First-principles data

Compound  System  Functional  Remark  Result
amorphous 48SnO2–37ZnO–15GeO2 (mol%)  -  r2SCAN+rVV10  a learned potential made the glass  ε_∞ 4.14; static dielectric constant κ 16.4
amorphous Ga2O3  Nb on Ga's site, mean over sites  HSE06 hybrid DFT  this method failed its lab check; a learned potential made the glass  (2+/+) defect level above the top of the valence band 3.33 eV; (2+/+) defect level below the bottom of the conduction band 0.41 eV; (2+/0) defect level above the top of the valence band 3.53 eV; (2+/0) defect level below the bottom of the conduction band 0.23 eV
amorphous Hf58Y20Nb16Zr6 oxide  -  r2SCAN+rVV10  a learned potential made the glass  constant-volume specific heat (harmonic approximation, 100 K) 0.135 J/g·K; constant-volume specific heat (harmonic approximation, 150 K) 0.204 J/g·K; constant-volume specific heat (harmonic approximation, 200 K) 0.257 J/g·K; constant-volume specific heat (harmonic approximation, 250 K) 0.297 J/g·K; constant-volume specific heat (harmonic approximation, 300 K) 0.326 J/g·K; constant-volume specific heat (harmonic approximation, 400 K) 0.363 J/g·K
amorphous 39SnO2–31ZnO–30GeO2 (mol%)  -  r2SCAN meta-GGA  a learned potential made the glass  dielectric constant κ (static) 12.792
amorphous Zr58Al42 oxide  -  r2SCAN+rVV10  a learned potential made the glass  ε_∞ 3.98; static dielectric constant κ 17.8
amorphous As10Ge6Te76Se8  -  r2SCAN+rVV10  a learned potential made the glass  constant-volume specific heat (harmonic approximation, 100 K) 0.177 J/g·K; constant-volume specific heat (harmonic approximation, 150 K) 0.196 J/g·K; constant-volume specific heat (harmonic approximation, 200 K) 0.204 J/g·K; constant-volume specific heat (harmonic approximation, 250 K) 0.208 J/g·K; constant-volume specific heat (harmonic approximation, 300 K) 0.211 J/g·K; constant-volume specific heat (harmonic approximation, 400 K) 0.213 J/g·K
amorphous Ge20Se71S9  -  r2SCAN with HSE06's shift  a learned potential made the glass; this method failed a lab check: Tauc gap, between like materials  calculated Tauc gap 1.827 eV
amorphous Ni54Ti27Hf19  -  r2SCAN meta-GGA  a learned potential made the glass  electrical resistivity at 300 K from the Kubo-Greenwood formula 198 μΩ·cm